Simulation summary

Compound & Symmetry & System & Functional & Remark & Result \\
\hline
Pb$_{4}$S$_{3}$O & No. 6 & - & DFT-r2SCAN & doubtful: it includes the strain energy of another functional's geometry & energy of mixing ΔE$_{mix}$ (reference states: PbO and PbS, both in space group Pbcm) 112.6 meV per atom \\
(110) MgAgAs-type LuAuSn surface & - & film thickness 4.6 Å & PET-MAD-S 1.6 (machine-learned potential) & - & specific surface energy 1.26 J/m^2 \\